Q: What does r2SCAN give for GeAs (I4mm)?
A: The field gradient Vzz (Ge) is -3.46 ×10²¹ V/m², the field gradient's asymmetry (Ge) is 0.00, the quadrupole coupling size (Ge) is 16.4 MHz, the highest NQR line (Ge) is 2.73 MHz, the field gradient Vzz (As) is -4.83 ×10²¹ V/m² and the field gradient's asymmetry (As) is 0.00.

Task: estimate the r2SCAN result for tetragonal Pt3CaP (I4mm, tetragonal).
Answer: mean Bader charge (Ca) 1.45 e, mean Bader charge (Pt) -0.54 e and mean Bader charge (P) 0.18 e